Calculated properties

| Crystal | Case | Theory | Remark | Result |
|---|---|---|---|---|
| gaseous RuH(CO)4 | name: tetracarbonylhydridoruthenium | binary-encounter-Bethe (BEB) theory on G0W0 levels//ωB97X-D3(BJ) | not checked against measurements | peak total electron-impact ionisation cross-section 17.9 Å²; electron kinetic energy at the ionisation cross-section peak (E_peak) 88 eV |
| H_i defect in amorphous In-Mg oxide, cation ratio In:Mg = 5:1 | - | HISS | a learned potential made the glass; not checked against measurements | inter-site standard deviation of the lowest single-step proton migration barrier between O atoms, charge +1 0.17 eV |
| amorphous SiO2 bearing 4.1 OH groups per square nanometer | C atom (in C4H10OSi; bonded to 3 H and O) of the adsorbed product of the step O-H* + O-Si(nPr)(OMe)2* → (O)2Si(nPr)(OMe)* + MeOH (earlier: Si(nPr)(OMe)3 binds at O-H and loses OMe as MeOH), coverage 0.69 per nm² | HSE06 ΔSCF on r2SCAN+rVV10 geometries | not checked against measurements; one small patch, and a learned potential made the glass; the surface is metastable, as it has a lower form; the product may have lower forms | core-level C 1s binding-energy shift (relative to C bonded to 3 H and O in gaseous Si(nPr)(OMe)3, a mean over 3 such atoms) 0.33 eV |
| Ru(0001), with a quarter layer of O in hcp hollows (2×2) | gain peak (mostly the umbrella of CH3 bonded to Pt; the lower in wavenumber of 2 such) in the infrared difference spectrum (after less before, reacting groups only, field normal to the surface, 20 cm-1 line width) of the step Pt(MeCp)Me3 → C9H15Pt* + H* (Pt(MeCp)Me3 dissociates at a C-H bond of the ring's methyl), 1.0 nm² cell | r2SCAN+rVV10 | not checked against measurements; the product may have lower forms | ΔI_IR gained per cell (equal-height single line) 3.8 km/mol |
| aqueous conversion of [Ru(C2H7NO)(OH)(H2O)4]⁺ (octahedral, singlet, ligand bound by 1 amine N, protonated at alcohol O) to [Ru(C2H6NO)(H2O)4]⁺ (octahedral, singlet, ligand bound by 1 alcohol O and 1 amine N) | balanced by liquid water; ligand, in any protonation state: ethanolamine | r2SCAN-D4/SMD//B3LYP-D4 with no outer waters | not checked against measurements | ΔG⦵ at 25 °C -5.2 kJ/mol |
| amorphous mixed oxide of indium, gallium and zinc in the atomic proportions 3:2:1 | O atom (neighbours Ga at 1.90 Å (which has 4 O), Ga at 1.93 Å (4 O), Ga at 2.21 Å (5 O), In at 2.22 Å (6 O)), defect-free, quenched sample 4, 1 eV broadening, energy scale calibrated to ZnO's measured peak | r2SCAN with a full core hole | not checked against measurements; a learned potential made the glass | maximum cross-section σ_max of the 1st of 2 O K-edge absorption peaks 1.27 Mb; O K-edge XAS peak cross-section (peak 2 of 2) 0.65 Mb |
| amorphous mixed oxide of indium, gallium and zinc in the atomic proportions 2:1:2 | O atom (bonded to 4 In at 2.19 to 2.41 Å), defect-free, quenched sample 5 | LAK on r2SCAN geometries | such values missed their lab check; a learned potential made the glass | ¹⁷O quadrupolar coupling constant C_Q -2.44 MHz |
| thermal ALD of TiSi2 on Si/Ti-terminated C54-TiSi2(131) (axes a < b < c) from Ti(N(CH3)2)2Cl2, then Si3H8 | doses: 10 Pa for 2 s then 100 Pa for 10 s, with 5 s purges | a mean-field microkinetic model on RPBE//rev-vdW-DF2 (worse than guessing on published processes) | this model missed its lab check; growth from the precursor alone may be false; the model has no sink for the precursor's carbon, so any that stays limits growth; saturation is unsure, as dense layers rebuild the surface; no growth of TiSi2, with solid SiC favoured; that may be false, as this functional puts deposition too far uphill | net Si deposition per ALD cycle at 100 °C 0.00 atoms/nm²; net Ti deposition per ALD cycle at 100 °C 0.00 atoms/nm² |
| substitutional Ru at the Ti site 5.1 Å below the Si/Ti-terminated TiSi(210) surface | axes b < c < a | rev-vdW-DF2 | - | Ru height above the topmost atoms of the clean surface -5.14 Å; off-site displacement of Ru 0.03 Å; shortest d(Ru–Si) 2.51 Å; Bader effective charge of Ru -0.61 e; largest shift in a host atom's position 0.11 Å |
| polar orthorhombic Hf0.75Zr0.25O2 with Ge substituting for 3.12% of the cations | stress-free, one quasi-random Hf23Zr8GeO64 cell | GGA-PBEsol | not checked against measurements | unit-cell edge length a 5.245 Å; b 5.017 Å; unit-cell parameter c 5.044 Å |
| amorphous mixed oxide of indium, gallium and zinc in the atomic proportions 4:1:1 | Ga atom (bonded to 4 O at 1.80 to 1.96 Å), defect-free, quenched sample 6 | r2SCAN with semicore states | such values missed their lab check; a learned potential made the glass | NQCC C_Q for Ga-71 29.5 MHz |
| polar o-ZrO2 with 6.25% of the cations replaced by Er and 1.56% of the O sites left vacant as compensation | clamped to the polar phase's (001) plane at 0% biaxial strain, in its own lowest orientation, one quasi-random Zr30Er2O63 cell | LDA | not checked against measurements | shortest lattice parameter of the pseudocubic cell 5.030 Å; length of the middle pseudocubic axis 5.058 Å; longest pseudocubic lattice constant 5.219 Å |